Co solute at the Σ3 (111)[1-10] STGB in fcc Ir (substitutional for Ir in the GB plane, 0.77 nm² per solute) was studied in r2SCAN (remark: this method missed its lab check), where its segregation energy relative to a substitutional site in bulk Ir (negative = favorable segregation) equals -0.11 eV.